Simulation summary

Crystal  Symmetry  System  experiment  Theory  Remark  Result
O4 Sr2 W1  I4/mmm, tetragonal  -  -  LAK  -  density of states within about 0.2 eV of the Fermi energy 0.297 states/eV per atom
Au2CoIn  P3m1  -  -  MS2  -  density of states within about 0.2 eV of the Fermi energy 0.414 states/eV per atom; average electron speed at the Fermi level 4.963 10⁵ m/s; DOS spin polarization near E_F -38.20 %; maximum site-projected spin moment 1.782 Bohr magnetons
Ag1 In1  P4/mmm, tetragonal  -1% biaxial strain in the (100) plane  -  DFT-LDA  -  density of states within about 0.2 eV of the Fermi energy 0.335 states/eV per atom; average electron speed at the Fermi level 11.96 10⁵ m/s
ε-iron  -  +2.25% biaxial strain in the (10-10) plane  -  DFT (PBEsol)  doubtful  density of states within about 0.2 eV of the Fermi energy 1.331 states/eV per atom; average electron speed at the Fermi level 3.465 10⁵ m/s
cubic perovskite cadmium zirconate  -  -  -  r2SCAN meta-GGA  doubtful  density of states within about 0.2 eV of the Fermi energy 0.032 states/eV per atom
Al1 Co2 W1  P4/mmm, tetragonal  -  -  r2SCAN meta-GGA  -  density of states within about 0.2 eV of the Fermi energy 0.367 states/eV per atom; average electron speed at the Fermi level 4.635 10⁵ m/s
Cu1 Ni1 Ru1  P3m1, trigonal  -  -  DFT (PBE)  -  density of states within about 0.2 eV of the Fermi energy 1.216 states/eV per atom; average electron speed at the Fermi level 2.912 10⁵ m/s
Ge4 Si2 Ta3  C2, monoclinic  +2.25% shear strain between [010] and [001]  -  DFT (PBEsol)  -  density of states within about 0.2 eV of the Fermi energy 0.393 states/eV per atom; elastic strain energy 2.952 meV atom⁻¹; stress in shear 2.717 GPa
Al1 Bi2 O6 Ti1  R-3, rhombohedral  +1.2% biaxial strain in the (0001) plane  -  DFT-LDA  -  density of states within about 0.2 eV of the Fermi energy 0.282 states/eV per atom
zirconium ditelluride  P-3m1, trigonal  -0.75% biaxial strain in the (0001) plane  -  r2SCAN meta-GGA  -  density of states within about 0.2 eV of the Fermi energy 0.288 states/eV per atom; average electron speed at the Fermi level 5.364 10⁵ m/s
Fe1 Ni1  Pm-3m, cubic  -  Fe0.5Ni0.5 (alloy, Fm-3m): ordered moment = 2.6 μB (for Fe, neutron diffraction and magnetometry)  DFT-LDA  -  density of states within about 0.2 eV of the Fermi energy 1.576 states/eV per atom; average electron speed at the Fermi level 2.510 10⁵ m/s; DOS spin polarization near E_F -80.43 %; maximum site-projected spin moment 2.563 Bohr magnetons
Nb1 Re1 S3 Se1  P3m1, trigonal  -  -  DFT-LDA  -  density of states within about 0.2 eV of the Fermi energy 0.748 states/eV per atom
HfFeH2  Cmmm  -  -  DFT (PBEsol)  doubtful  density of states within about 0.2 eV of the Fermi energy 0.554 states/eV per atom
Heusler Ni₂MnSn  Fm-3m, cubic  +1.6% biaxial strain in the (111) plane, other dimensions held  -  BLYP  -  density of states within about 0.2 eV of the Fermi energy 0.653 states/eV per atom; average electron speed at the Fermi level 4.417 10⁵ m/s; DOS spin polarization near E_F -28.52 %; maximum site-projected spin moment 3.623 Bohr magnetons
Heusler MnNi₂Si  -  -  -  rSCAN  -  density of states within about 0.2 eV of the Fermi energy 0.517 states/eV per atom; average electron speed at the Fermi level 5.105 10⁵ m/s; DOS spin polarization near E_F -24.70 %; maximum site-projected spin moment 3.639 Bohr magnetons
Ru2 Ta1 Ti1  P4/mmm, tetragonal  -  -  AM05  -  density of states within about 0.2 eV of the Fermi energy 0.770 states/eV per atom; average electron speed at the Fermi level 3.318 10⁵ m/s